Calculated properties

With HSE, we obtain for GaCuSeTe (I212121) a cell volume per atom of 25 Å³ per atom.
With PET-OMat-S (machine-learned potential), we obtain for BiMg2N (R-3m) a cell volume per atom of 18 Å³ per atom.